compound, symmetry, system, theory, result
AgLaSrTe3(001) slab, Cmcm, "top layer half a plane of SrAgTe, then Te, from the bulk band edges", hybrid DFT (HSE06), ionization energy 5.3 eV
Ti3Zn2O8(110) slab, C2/m, "top layer O, then O and Zn, from the bulk band edges", hybrid DFT (HSE06), electron affinity 3.7 eV